Calculated properties

## gas-phase dissociative electron attachment e⁻ + Te(OMe) → Te⁻ + OCH3
PBE0-D3(BJ)//ωB97X-D3(BJ) results
remark: not checked against measurements
thermodynamic threshold (T = 0 K): 0.11 eV

## gas-phase dissociative ionization e⁻ + nPrNH2 → NH2CH2CH2⁺ (rearranged) + CH3 + 2 e⁻, parent molecule: propylamine
PBE0-D3(BJ)//ωB97X-D3(BJ) results
thermodynamic threshold (T = 0 K): 8.97 eV

## gas-phase ion-pair dissociation e⁻ + ZrOCl → ZrO⁺ + Cl⁻ + e⁻
PBE0-D3(BJ)//ωB97X-D3(BJ) results
remark: not checked against measurements
thermodynamic threshold (T = 0 K): 8.07 eV

## the gas-phase dissociative ionization e⁻ + Se(vinyl) → Se + C2H3⁺ + 2 e⁻
B2GP-PLYP-D3(BJ)//ωB97X-D3(BJ) results
remark: not checked against measurements
thermodynamic threshold (T = 0 K): 11.73 eV

## gas-phase dissociative electron attachment e⁻ + GaMe(nPr) → Ga(nPr) + CH3⁻
PBE0-D3(BJ)//ωB97X-D3(BJ) results
remark: not checked against measurements
thermodynamic threshold (T = 0 K): 1.58 eV

## electron-induced dipolar dissociation of gaseous CoCl2(OH) into CoCl2⁺ and OH⁻
B2GP-PLYP-D3(BJ)//ωB97X-D3(BJ) results
remark: not checked against measurements
thermodynamic threshold (T = 0 K): 10.64 eV

## the gas-phase dissociative ionization e⁻ + SiCl2(OH2) → SiCl(OH2)⁺ + Cl + 2 e⁻
r²SCAN-D4//ωB97X-D3(BJ) results
remark: not checked against measurements
thermodynamic threshold (T = 0 K): 10.81 eV

## gas-phase dissociative electron attachment e⁻ + RhMeCl2 → RhMeCl + Cl⁻
PBE0-D3(BJ)//ωB97X-D3(BJ) results
remark: not checked against measurements; a ground state's spin is unsure
thermodynamic threshold (T = 0 K): -0.48 eV

## the gas-phase ion-pair formation e⁻ + GaMe(NCO) → Ga(NCO)⁻ + CH3⁺ + e⁻
CCSD(T)//ωB97X-D3(BJ) results
remark: not checked against measurements
thermodynamic threshold (T = 0 K): 10.35 eV

## gas-phase ion-pair dissociation e⁻ + GeF3(NH2) → GeF2(NH2)⁺ + F⁻ + e⁻
r²SCAN-D4//ωB97X-D3(BJ) results
remark: not checked against measurements
thermodynamic threshold (T = 0 K): 10.55 eV

## dissociative (e,2e) reaction of gas-phase YCl3(AsH3) leading to neutral YCl2(AsH3) and the Cl⁺ ion
PBE0-D3(BJ)//ωB97X-D3(BJ) results
remark: not checked against measurements
thermodynamic threshold (T = 0 K): 18.61 eV

## gas-phase dissociative electron attachment e⁻ + MoCpMe2 → MoMe2 + Cp⁻
ωB97M-V//ωB97X-D3(BJ) results
remark: not checked against measurements; a ground state's spin is unsure
thermodynamic threshold (T = 0 K): 1.56 eV

## the gas-phase dissociative ionization e⁻ + MoO2Cl(OMe) → MoO2Cl + OCH3⁺ (rearranged) + 2 e⁻
ωB97M-V//ωB97X-D3(BJ) results
remark: not checked against measurements
thermodynamic threshold (T = 0 K): 11.22 eV

## gas-phase dissociative electron attachment e⁻ + Se(OH)(OEt) → Se(OEt)⁻ + OH
ωB97M-V//ωB97X-D3(BJ) results
remark: not checked against measurements
thermodynamic threshold (T = 0 K): 1.02 eV

## gas-phase dissociative electron attachment e⁻ + APTES → Si(OEt)3⁻ + NH2CH2CH2CH2, parent molecule: (3-aminopropyl)triethoxysilane
r²SCAN-D4//ωB97X-D3(BJ) results
remark: not checked against measurements
thermodynamic threshold (T = 0 K): 2.39 eV

## the gas-phase dissociative ionization e⁻ + c-C3F6O → C2F3O⁺ (SMILES F[C]1OC1(F)F) (rearranged) + CF3 + 2 e⁻, parent molecule: hexafluoropropylene oxide
ωB97M-V//ωB97X-D3(BJ) results
thermodynamic threshold (T = 0 K): 12.08 eV

## dissociative electron attachment to gas-phase IrHF2 yielding F⁻ and IrHF
CCSD(T)//ωB97X-D3(BJ) results
remark: not checked against measurements; a ground state's spin is unsure
thermodynamic threshold (T = 0 K): 1.42 eV

## gas-phase ion-pair formation e⁻ + AlMePh → AlPh⁺ + CH3⁻ + e⁻
PBE0-D3(BJ)//ωB97X-D3(BJ) results
remark: not checked against measurements
thermodynamic threshold (T = 0 K): 9.47 eV

## the gas-phase dissociative ionization e⁻ + BCl3(AsH3) → BCl2(AsH3)⁺ + Cl + 2 e⁻
CCSD(T)//ωB97X-D3(BJ) results
remark: not checked against measurements
thermodynamic threshold (T = 0 K): 10.55 eV

## gas-phase ion-pair dissociation e⁻ + PbH4 → PbH3⁺ + H⁻ + e⁻
PBE0-D3(BJ)//ωB97X-D3(BJ) results
remark: not checked against measurements
thermodynamic threshold (T = 0 K): 9.63 eV

## gas-phase dissociative electron attachment e⁻ + W(CO)5(NCMe) → W(CO)4(NCMe)⁻ + CO, NCMe: acetonitrile
ωB97M-V//ωB97X-D3(BJ) results
remark: not checked against measurements
thermodynamic threshold (T = 0 K): 0.61 eV

## the gas-phase dissociative ionization e⁻ + RhOF → RhF⁺ + O + 2 e⁻
ωB97M-V//ωB97X-D3(BJ) results
remark: not checked against measurements
thermodynamic threshold (T = 0 K): 13.10 eV

## fragmentation of the vapor-phase tetrahydrofuran complex BF3(C4H8O) on electron capture into F⁻ and BF2(C4H8O), thf: tetrahydrofuran
r²SCAN-D4//ωB97X-D3(BJ) results
remark: not checked against measurements
thermodynamic threshold (T = 0 K): 3.96 eV

## O-loss channel forming SBr2⁻ in DEA to gaseous SOBr2
r²SCAN-D4//ωB97X-D3(BJ) results
remark: not checked against measurements
thermodynamic threshold (T = 0 K): 2.10 eV